With transition-state theory on HSE06-D3(BJ)//r2SCAN+rVV10, we obtain for (ethylcyclopentadienyl)(pyrrolyl)ruthenium adsorbed on a full inhibitor layer of acetic acid (bound by AcOH + OH* → C2H3O2* + H2O; 0.7 per nm²) on methylated a-SiO₂ (SiOCH model) with 2.8 Si-CH₃ and 1.4 OH per nm² (1.45 nm² cell, gas at 10 Pa) (remark: not checked against measurements; one patch of a glass that a learned potential made; the slab may have a lower form; with estimated vibrations) a log₁₀ of the equilibrium fractional surface coverage of the undissociated molecule at 250 °C, reactions excluded of -7.6. With transition-state theory on rev-vdW-DF2//r2SCAN+rVV10, we obtain for tetrakis(dimethylamido)molybdenum adsorbed on a full inhibitor layer of butanethiol (bound by BuSH → C4H9* + S* + ½ H2; 2.7 per nm²), less one molecule per cell, on bare W(110) (1.48 nm² cell, gas at 10 Pa) (remark: not checked against measurements; it binds more strongly between the inhibitors; its electronic state is in doubt; rates may be too high at low temperature; with estimated vibrations) a log₁₀ of the equilibrium fractional surface coverage of the undissociated molecule at 250 °C, reactions excluded of -5.2.